Computed values

Within DFT-HSE06, Al on Hf's site next to Ta on Hf's site in HfO2 (Pca21) (in its lowest form at each charge) (remark: the supercell may bias an open shell's anisotropy; not checked against measurements) is found to have a variation in defect formation energy with Fermi level at the top of the valence band, charge state +1, isotropic volume change of -1.5% of -129 meV, a variation in defect formation energy with Fermi level at the top of the valence band, charge state +1, isotropic volume change of +1.5% of 97 meV, a strain-induced shift in formation energy under -2% in-plane biaxial strain on (001), q = +1, E_F = E_VBM of -292 meV, a strain-induced shift in formation energy under +2% in-plane biaxial strain on (001), q = +1, E_F = E_VBM of 81 meV, a change in defect formation energy at -1% strain under uniaxial stress along [100], charge state +1, Fermi level at the VBM of -5 meV and a change in defect formation energy at +1% strain under uniaxial stress along [100], charge state +1, Fermi level at the VBM of -24 meV. Within DFT-PBEsol, the band of the Si-O stretch of OH bonded to Si (one mode per cell) at the reacting site after the step O-H* + (O)2Hf(NEtMe)2* → (O)3Hf(NEtMe)* + HNEtMe (earlier: Hf(NEtMe)4 binds at O-H and loses NEtMe as HNEtMe, then the grafted group loses NEtMe as HNEtMe to another O-H) on amorphous SiO2 surface model (OH coverage = 4.1 nm⁻²) (1.5 nm² supercell) (remark: one small patch, and a learned potential made the glass; the product may have lower forms) is found to have a mean bond length ⟨r⟩ of the stretching bonds of 1.606 angstrom. Within DFT-r2SCAN, Ta diffusion along the Σ11 symmetric tilt grain boundary of fcc Rh with boundary plane (113) and tilt axis [1-10] (remark: this method missed its lab check) is found to have an activation energy Q for diffusion parallel to [1-10], incl. any defect formation of 2.32 eV, an activation energy Q for diffusion parallel to [33-2], incl. any defect formation of 3.36 eV, an activation energy in the easiest direction minus the bulk value of -1.40 eV and a Q_gb − Q_v + E_seg (minimum over directions, E_seg < 0 for segregation) of -1.41 eV. the exit-channel complex of the protolysis WH(O)F3(g) + H2(g) → WH2(O)F2(g) + HF(g) (singlet state) was studied in ωB97X-D3(BJ), where its ΔS(298 K, 1 bar) relative to separated reactants equals -89.9 J/(mol K) and its q_Hirshfeld (first reactant fragment) equals -0.17 e. The band of the bend of CH bonded to two C and Ru (the 3rd highest in wavenumber of 7 such; 2 modes per cell) at the reacting site after the step RuCp2 → Ru(C5H5)* + C5H5* on bare Ru(0001) (1.0 nm² cell) was studied in DFT-PBEsol (remark: not checked against measurements; the product may have lower forms), where its absolute IR intensity A per cell (E-field perpendicular to the surface) equals 0.0 km/mol. Anti-site disordering in Al3Ni2 (P-3m1, No. 164) (long-range order parameter S = 0.50, with 1 fully ordered and 0 fully disordered) was studied in r2SCAN on PBEsol geometries (remark: the lattice partly rebuilt itself on relaxing; not fully relaxed), where its g(E_F), electronic density of states per atom at the Fermi level equals 0.35 states/(eV atom) and its ΔE per atom with respect to the ideal crystal equals 0.238 eV/atom. Within DFT-PBEsol, F in fcc Ir: grain-boundary diffusion, Σ9 (221)[1-10] symmetric tilt (remark: the same calculation in r2SCAN missed its lab check) is found to have an E_m(F_Ir–V_Ir) along [1-10] of 1.80 eV, an E_m(F_Ir–V_Ir) along [11-4] of 2.22 eV, a fluorine interstitial migration energy in the [1-10] direction of 0.04 eV and a fluorine interstitial migration energy in the [11-4] direction of 3.09 eV. A Ga atom (neighbours O at 1.89, 1.90 and 1.92 Å; H at 1.54 Å; nearest metal Ga at 3.10 Å; 1.54 Å from the defect) at interstitial H (charge -1; as H on metal; nearest metals Ga at 1.5 Å, In at 2.5 Å, Ga at 2.8 Å, Ga at 2.9 Å and Ga at 3.2 Å) in amorphous In-Ga-O with In:Ga = 1:5 was studied in HSE06 ΔSCF on r2SCAN geometries (remark: not checked against measurements; a learned potential made the glass; usually not the lowest form at this charge; without the cell's charged background, about 0.2 eV higher per unit of positive charge), where its XPS chemical shift ΔE_b of the Ga 2p level relative to its mean in the defect-free film equals -0.14 eV. the gas-phase dissociation LaEt2(OH)⁻ → LaEt2 + OH⁻ was studied in ωB97M-V//ωB97X-D3(BJ) (remark: not checked against measurements), where its 0 K dissociation energy equals 3.97 eV. The removal of one surface atom as H2O(g) on hydroxylated α-Al2O3(1-102), with 4.1 terminal OH and 4.1 bridging OH per nm², after adsorbing 1.6 HF per nm² (1.22 nm² cell) was studied in HSE06//r2SCAN+rVV10 (remark: not checked against measurements; an upper bound; the starting surface has a lower form), where its energy cost of removal at the easiest site found, with any ligands abstracted from the surface equals 1.55 eV. B on Mg's site next to Ti on Mg's site in MgO (Fm-3m) (charge +1, C1 symmetry, local vibrational mode: the 2nd highest of 4) was studied in PBEsol at r2SCAN's lattice (remark: its lab check passed, but had no case like this), where its harmonic vibrational wavenumber equals 1088 1/cm. Within DFT-HSE06, Cd on In's site in bixbyite In2O3 (Ia-3) (charge 0, spin 1/2, on the In site with 6 O at a mean 2.19 Å, about C2 symmetry, nucleus: In with 6 O at 2.13 to 2.20 Å, 4.14 Å from the atom with the most spin, mean of 2 alike) (remark: the isotropic part lacks core polarization) is found to have an isotropic part of the ¹¹⁵In hyperfine interaction of -27.6 MHz and a b(¹¹⁵In) (A∥ = a + 2b) of -0.48 MHz. Within rev-vdW-DF2, interstitial Fe inside the layer in free-standing monolayer InSe (remark: its charges may be different centres; such values missed their lab check) is found to have a (2+/+) level relative to the valence band maximum of -0.51 eV, a (2+/+) level's depth below the conduction band minimum of 1.97 eV and a charge-state transition energy E(+2/+1) on the absolute vacuum scale of -6.66 eV. Within DFT-r2SCAN, an extra Ti atom in silicon-rich hydrogenated amorphous silicon nitride (SiN:H) with 13% H (charge +1, mean over cells' lowest sites) (remark: this method missed its lab check; the glass is a bond-switching model) is found to have a d_NN of Ti of 1.85 angstrom. Within HSE06 at r2SCAN's lattice, interstitial gallium adjacent to a phosphorus substitutional on nitrogen in GaN (C1-symmetric defect with net charge +1) is found to have a mean P–Ga distance (defect P to 5 Ga neighbours) of 2.283 angstrom. Within DFT-r2SCAN, an O atom (bonded to 3 In and 1 Zn; 3.87 Å from the defect) at an O vacancy (charge 0; the missing O was bonded to 1 In and 3 Zn; nearest metals In at 1.9 Å, Zn at 2.0 Å, Zn at 2.3 Å, Zn at 2.4 Å and In at 2.9 Å) in amorphous In-Zn-O with In:Zn = 1:1 (remark: such values missed their lab check; a learned potential made the glass; it may ionize in a larger cell) is found to have a C_Q(¹⁷O) of -3.10 MHz and an EFG asymmetry parameter η of 0.89. A molybdenum substitutional on titanium in anatase (O2Ti) was studied in DD-RSH-CAM, where its zero-phonon energy for hole capture at a centre of charge +1 equals 3.09 eV, its lattice relaxation energy for hole capture by the +1 charge state equals 1.06 eV, its mean phonon energy E_ph for capture of a hole by the +1 charge state equals 87 meV, its lower limit on the Huang–Rhys factor for hole capture by a center of charge +1 equals 12.1, its ΔE_b (classical, nonradiative hole capture, q = +1) equals 0.98 eV and its E_em (radiative h⁺ capture, initial charge +1) equals 2.03 eV. A hydrogen interstitial adjacent to a magnesium substitutional on silicon in β-N4Si3 (spin state with total moment 1 μB for defect charge -2 and 0 μB for defect charge -3) was studied in DD-r2SCAN (remark: one charge is never the lowest (negative U); it has rearranged away from the named sites; the pair isn't bound at some charges), where its (2−/3−) level relative to the valence band maximum equals 4.28 eV and its (2−/3−) level's depth below the conduction band minimum equals 2.68 eV. An In atom (bonded to 6 O; 3.97 Å from the defect) at an O vacancy holding one H (charge -1; as H on metal; the missing O was bonded to 1 In, 1 Ga and 1 Zn; nearest metals In at 1.9 Å, Ga at 2.0 Å, Zn at 2.4 Å, In at 2.5 Å and Ga at 3.0 Å) in amorphous In-Ga-Zn oxide (In:Ga:Zn = 3:2:1) was studied in DFT-r2SCAN (remark: such values missed their lab check, which had only other elements; a learned potential made the glass; it may ionize in a larger cell; metals trap two of the electrons, and in HSE06 such forms are almost never as stable as charge +1; includes a lasting rearrangement of the glass; the sign means little, as η is near 1), where its indium-115 quadrupolar coupling C_Q equals -210 MHz and its EFG asymmetry parameter η equals 0.99. Within DD-r2SCAN, Al on C's site next to interstitial C in C (Fd-3m) (in its lowest form at each charge) is found to have a lowest of the three principal elastic dipole components, charge -2, Fermi level pinned to the VBM (positive = lattice dilation) of 34.8 eV, an elastic dipole tensor, middle principal component, q = -2, E_F at VBM, positive if the defect expands the lattice of 47.3 eV and a largest elastic dipole eigenvalue at charge -2, Fermi energy at the valence-band maximum (positive if the lattice expands) of 99.6 eV. Ge_i in amorphous Ta2O5 (mean over the most stable site of each cell) was studied in HSE06 on r2SCAN geometries (remark: not checked against measurements; a learned potential made the glass; a charge between them is left out, as it didn't stay on the guest), where its (4+/2+) level relative to the valence band maximum equals 2.93 eV. Co_i diffusion in m-O2Zr (path: the lowest for long-range travel along one line, charge +2) was studied in DFT-PBEsol (remark: a change of spin could lower the barrier; a rival form or path lies close; not checked against measurements), where its ΔV_m (> 0 if the migration barrier rises under compression) equals 4.4 Å3. An O atom (neighbours Zn at 1.89 Å (which has 3 O), Zn at 2.06 Å (4 O), Zn at 2.06 Å (4 O), In at 2.25 Å (5 O); 1.57 Å from the defect) at an O vacancy (charge +2; the missing O was bonded to 1 In and 3 Zn; nearest metals Zn at 2.1 Å, Zn at 2.1 Å, In at 2.5 Å, Zn at 2.8 Å and In at 3.3 Å) in amorphous In-Zn-O with In:Zn = 1:3 (smeared by 1 eV, energy axis anchored to the peak position measured for ZnO) was studied in r2SCAN with half a core hole (remark: such values missed their lab check; a learned potential made the glass), where its oxygen K-edge absorption peak energy (5th of 5 peaks) equals 547.2 eV. Within DD-PBE0 on HSE06 geometries, a zirconium substitutional on yttrium adjacent to a hafnium substitutional on yttrium in bixbyite O3Y2 (charge +1, spin 1/2, on the Y site with 6 O at a mean 2.28 Å and the Y site with 6 O at a mean 2.28 Å, about C1 symmetry, nucleus: Hf with 6 O at 2.09 to 2.13 Å, part of the defect, 4.04 Å from the atom with the most spin) is found to have a Voronoi spin population of the atom of 0.007 electrons.